Simulation summary

We ran HSE on a threefold-coordinated Si atom (O_3≡Si•) near the interface of SiO2 on Si(001) (model 2) (2.6 Å into the amorphous SiO2 from interface 1, total charge 0, reaction: Si-H + NH3 → Si-NH2 + H2) (remark: one path at one site in one model; an end point may not be fully relaxed; not checked against measurements) and found that its energy of reaction (final minus initial state) is -0.13 eV. We ran HSE on a C dangling bond (backed by three Si, a C adatom over a second-layer C) near the interface of nitrided SiO2 on the polar faces of 4H-SiC (0.5 Å into the amorphous SiO2 from interface 1, the Si face, (0001), of 4H-SiC against nitrided SiO2, total charge +1, reaction: C-H + H in a bond of the channel → bare C + H2) (remark: one path at one site in one model; the bonds that change differ from those named; an end point may not be fully relaxed; the path dips below its end; this method missed its lab check) and found that its energy of reaction (final minus initial state) is 0.06 eV. We ran r²SCAN on regular In-O bond near the a-SiO2/a-InGaZnO4 interface (1.8 Å into the amorphous InGaZnO4 from interface 1, total charge 0, reaction: among the atoms of In-O + HF, a step that breaks In-O, In-O, Zn-O, Zn-F, Zn-O and O-H and forms In-O, In-F, Zn-O, Zn-O and O-H) (remark: one path at one site in one model; may include a change elsewhere in the stack; not checked against measurements) and found that its energy of reaction (final minus initial state) is -0.08 eV. We ran HISS on a near-interface N dangling bond with two Si back bonds for Si3N4 on polar-oriented Al0.25Ga0.75N (3.3 Å into the amorphous Si3N4 from interface 2, the N face, (000-1), of Al0.25Ga0.75N against Si3N4, total charge 0, reaction: N• + H2 → N-H + H) (remark: one path at one site in one model; the released atom ends up bonded, not free; an end point may not be fully relaxed; the path dips below its end; the reactants have a lower arrangement; not checked against measurements) and found that its energy of reaction (final minus initial state) is -1.81 eV. We ran r2SCAN+rVV10 on an N dangling bond (backed by two Si and one Ga) near the interface of Si3N4 on the polar faces of GaN (1.3 Å into the amorphous Si3N4 from interface 1, the Ga face, (0001), of GaN against Si3N4, total charge 0, reaction: N-H + H′2 → N-H′ + HH′) (remark: one path at one site in one model; an end point may not be fully relaxed; the path dips below its end; not checked against measurements) and found that its energy of reaction (final minus initial state) is 0.00 eV. We ran RPBE on a near-interface dangling-bond defect on a Si atom bonded to three other Si atoms, in HfO2/SiO2 on (001) silicon (0.6 Å into the Si from interface 4, the lower (001) face of Si against SiO2, total charge 0, reaction: Si-H + H2O → Si-OH + H2) (remark: one path at one site in one model; an end point may not be fully relaxed; the path dips below its start; the products have a lower arrangement; not checked against measurements) and found that its energy of reaction (final minus initial state) is -0.07 eV.